Computed values

AuCuAl in P3m1, on the lattice of AuCuZn by DFT-r2SCAN => mean distance to the nearest neighbour 2.563 Å, mean distance from the Al site to its 11 nearest neighbours 2.739 Å
Be<sub>2</sub>Cd<sub>2</sub>Se<sub>3</sub>S in Cm, fixed Be<sub>2</sub>Zn<sub>2</sub>Se<sub>3</sub>S cell by DFT-r2SCAN => mean distance to the nearest neighbour 2.210 Å, mean distance from the Cd site to its 4 nearest neighbours 2.512 Å
Pd<sub>3</sub>Al in P6<sub>3</sub>/mmc, fixed Ag<sub>3</sub>Al cell by DFT-r2SCAN => mean distance to the nearest neighbour 2.834 Å, mean distance from the Pd site to its 12 nearest neighbours 2.869 Å
FrRb<sub>2</sub>TaO<sub>4</sub> in I-42m, fixed FrK<sub>2</sub>TaO<sub>4</sub> cell by DFT-HSE06 => mean distance to the nearest neighbour 2.227 Å, mean distance from the Rb site to its 4 nearest neighbours 2.664 Å
LaHfCu2 in P4/mmm, on the lattice of LaHfRh2 by DFT-r2SCAN => mean distance to the nearest neighbour 2.847 Å, mean distance from the Cu site to its 13 nearest neighbours 3.060 Å
InAlBP<sub>3</sub> in Cm, [010] axis strained by +2.4%, remaining dimensions unchanged by DFT-PBEsol => mean distance to the nearest neighbour 2.158 Å, shortest distance from Al to its first shell of neighbours 2.360 Å, longest distance from Al to its first shell of neighbours 2.379 Å
Ba<sub>5</sub>SSe<sub>4</sub> in Immm, [010] axis strained by +2.4%, remaining dimensions unchanged by DFT-r2SCAN => mean distance to the nearest neighbour 3.287 Å, shortest distance from S to its first shell of neighbours 3.242 Å, longest distance from S to its first shell of neighbours 3.383 Å
YPdCu4 in R3m, on the lattice of YPdAu4 by DFT-r2SCAN => mean distance to the nearest neighbour 2.760 Å, mean distance from the Cu site to its first shell of neighbours 2.970 Å
LaVO<sub>4</sub> in I4<sub>1</sub>/a, fixed LaTaO<sub>4</sub> cell by DFT-r2SCAN => mean distance to the nearest neighbour 1.861 Å, mean distance from the V site to its 4 nearest neighbours 1.730 Å
TiPtPd<sub>2</sub> in P4/mmm, fixed HfPtPd<sub>2</sub> cell by DFT-r2SCAN => mean distance to the nearest neighbour 2.807 Å, mean distance from the Ti site to its 12 nearest neighbours 2.821 Å
BiGa<sub>2</sub>Al<sub>3</sub>As<sub>6</sub> in P3m1, fixed InGa<sub>2</sub>Al<sub>3</sub>As<sub>6</sub> cell by DFT-r2SCAN => mean distance to the nearest neighbour 2.453 Å, mean distance from the Bi site to its 4 nearest neighbours 2.790 Å
AuBS<sub>2</sub> in P2<sub>1</sub>, fixed AgBS<sub>2</sub> cell by DFT-PBEsol => mean distance to the nearest neighbour 1.958 Å, mean distance from the Au site to its 5 nearest neighbours 2.466 Å
In<sub>2</sub>O<sub>3</sub> in Pbcn, [010] axis strained by +1.5%, remaining dimensions unchanged by DFT-r2SCAN => mean distance to the nearest neighbour 2.151 Å, shortest distance from O to its first shell of neighbours 2.143 Å, longest distance from O to its first shell of neighbours 2.295 Å
La<sub>2</sub>CoNiO<sub>6</sub> in R-3, sheared by +3.6% between the [11-20] and [1-100] axes by DFT-r2SCAN => mean distance to the nearest neighbour 2.011 Å, shortest distance from Co to its first shell of neighbours 1.881 Å, longest distance from Co to its first shell of neighbours 1.904 Å
W3Al5 in Pmmm, on the lattice of Nb3Al5 by DFT-r2SCAN => mean distance to the nearest neighbour 2.791 Å, mean distance from the W site to its 12 nearest neighbours 2.843 Å
Cu<sub>2</sub>CdTiS<sub>4</sub> in I-42m, [100] axis strained by -1.5%, remaining dimensions unchanged by DFT-r2SCAN => mean distance to the nearest neighbour 2.315 Å, shortest distance from Ti to its first shell of neighbours 2.284 Å, longest distance from Ti to its first shell of neighbours 2.284 Å
PtNiAgAl<sub>3</sub> in P4mm, fixed PtNiCuAl<sub>3</sub> cell by DFT-r2SCAN => mean distance to the nearest neighbour 2.530 Å, mean distance from the Ag site to its 14 nearest neighbours 2.802 Å
As2S3 in Pnma, on the lattice of Sb2S3 by r2SCAN+D3(BJ) => mean distance to the nearest neighbour 2.288 Å, mean distance from the As site to its first shell of neighbours 2.492 Å
SnSi<sub>7</sub> in Amm2, [001] axis strained by +2.25%, remaining dimensions unchanged by DFT-r2SCAN => mean distance to the nearest neighbour 2.398 Å, shortest distance from Si to its first shell of neighbours 2.348 Å, longest distance from Si to its first shell of neighbours 2.553 Å
HfGeO4 in I41/a, +2.4% biaxial strain in the (001) plane, other dimensions held by DFT-r2SCAN => mean distance to the nearest neighbour 1.858 Å, shortest distance from Hf to its first shell of neighbours 2.174 Å, longest distance from Hf to its first shell of neighbours 2.281 Å
TaPdSi in P-62m, on the lattice of ZrPdSi by DFT-r2SCAN => mean distance to the nearest neighbour 2.575 Å, mean distance from the Ta site to its 11 nearest neighbours 2.912 Å
MgZn<sub>2</sub>S<sub>2</sub>Te in Imm2, [100] axis strained by -2.4%, remaining dimensions unchanged by DFT-r2SCAN => mean distance to the nearest neighbour 2.408 Å, shortest distance from S to its first shell of neighbours 2.355 Å, longest distance from S to its first shell of neighbours 2.440 Å
BaSrCu2 in P4/mmm, on the lattice of BaSrZn2 by DFT-r2SCAN => mean distance to the nearest neighbour 3.398 Å, mean distance from the Cu site to its 14 nearest neighbours 3.681 Å
HfZrNi<sub>4</sub>B<sub>4</sub> in Cmmm, sheared by +3.6% between the [001] and [010] axes by DFT-r2SCAN => mean distance to the nearest neighbour 2.064 Å, shortest distance from B to its first shell of neighbours 1.766 Å, longest distance from B to its first shell of neighbours 1.777 Å